DFT results

Q: What does ωB97M-V/SMD//B3LYP-D4 give for the first intermediate in the aqueous oxidation of the Si-Ge bond of SiH(GeH3)(OH)-GeH3 (a cluster model of SiGe) by peracetic acid (3 further explicit waters, etchant at 1 mol/L, multistep oxidation; at this point: adduct)?
A: The Wiberg bond index of the Si–Ge bond to the leaving group is 0.87, the central Si atomic charge (IAO) is 0.87 e and the IAO charge on the leaving Ge is 0.15 e.

Task: estimate the ωB97M-V/SMD//B3LYP-D4 result for the second transition state for Si–Ge bond cleavage by aqueous F⁻ in the SiGe cluster model SiF₃-GeH₃ (3 further explicit waters, etchant at 1 mol/L, associative path; at this point: Si-O forms).
Answer: Wiberg bond index of the Si–Ge bond to the leaving group 0.86, central Si atomic charge (IAO) 1.72 e, IAO charge on the leaving Ge 0.10 e and Wiberg bond index of the forming Si–O bond 0.10